Computed values

formula; symmetry; case; functional; density ρ [g/cm³]; E_coh [eV atom⁻¹]; density of states at the Fermi energy [per eV per atom]
La₃Ti₄O₁₂; Pmma; no spin; r2SCAN; 5.62; 6.98; 0.186